Calculated properties

Compound; System; Method; Remark; Perpendicular height of nitrogen measured from the outermost atoms of the clean surface [Å]; Nearest N–Si separation [Å]; Nearest N–Ti separation [Å]; Distance from N to its nearest N neighbor in the adlayer [Å]; Bader effective charge of N [e]
N in a subsurface interstitial site below the mixed Si–Ti terminated (131) face of C54-phase TiSi2; axes a < b < c, the most weakly bound atom of an adsorbed layer of 9.5 N atoms/nm² (7 per cell), with the others left on the surface, most stable site 2.15 to 4.3 Å deep; rev-vdW-DF2; the layer reconstructs the surface, and other reconstructions may be lower; -2.72; 1.74; 1.98; 2.95; -2.08